orthorhombic perovskite bismuth indate (space group Pna2_1) by phonons at Γ and the response to a field (r2SCAN) → low-frequency dielectric constant used as input to AMSET 45.1, effective polar optical phonon energy 54 meV
Ti4AlC2 (space group Cmcm) by r²SCAN → V/N 13.2 Å³ per atom